1. chd adsorbed on Mo(110) precovered with 8.0 Cl per nm², 1.12 nm² cell, chd: 1,3-cyclohexadiene: rev-vdW-DF2 longest C-C bond length within the adsorbate 1.53 Å
2. ferroelectric Pca2_1 Hf0.5Zr0.5O2(001) film sandwiched between W(110) electrodes under short-circuit conditions, 8 cation planes thick, ordered alloy, bcc W strained to fit the film, abrupt single-domain model, polarization counted from cubic fluorite, with Ru in place of the metal of the electrode's first plane at its top interface, polarized toward the top interface, planes counted from the interface that the polarization points away from: r2SCAN+rVV10 (remark: not checked against measurements; an electrode reconstructed) density of states at the Fermi level in cation plane 1 0.093 per eV per cation, density of states at the Fermi level in cation plane 2 0.0049 per eV per cation, density of states at the Fermi level in cation plane 3 0.00023 per eV per cation, density of states at the Fermi level in cation plane 4 2e-05 per eV per cation, density of states at the Fermi level in cation plane 5 3.9e-05 per eV per cation, density of states at the Fermi level in cation plane 6 0.00058 per eV per cation
3. decomposition of MoO(OH)Cl2* into MoO2Cl2* and H* over the Mo/Si-terminated (110) facet of MoSi2 in its tetragonal phase: optB88-vdW//rev-vdW-DF2 (remark: the same calculation in rev-vdW-DF2 missed its lab check) activation barrier from the adsorbed reactant 0.86 eV
4. amorphous InZnO_x (In/Zn = 1/3), Zn atom (bonded to 4 O; 3.21 Å from the defect) at an O vacancy holding one H (charge +1; as H on metal; the missing O was bonded to 1 In and 3 Zn; nearest metals Zn at 1.7 Å, Zn at 2.2 Å, In at 2.2 Å, Zn at 2.5 Å and Zn at 3.2 Å): LAK on r2SCAN geometries (remark: such values missed their lab check; a learned potential made the glass) quadrupole coupling C_Q of ⁶⁷Zn 26.0 MHz